DFT results

According to HSE06, AuNa$_2$CsS$_2$ (space group C2/c, monoclinic) has a net magnetic moment of 0.0 μB per atom.
At the PBE level, Mg$_2$GdCa$_2$ (space group I4/mmm, tetragonal) shows a largest atomic moment of 7.19 μB, a magnetisation of 0.00 T, a size of the spin polarisation at Fermi level of 0.0 % and a lead of parallel spins over the best other order of -2 meV per magnetic atom.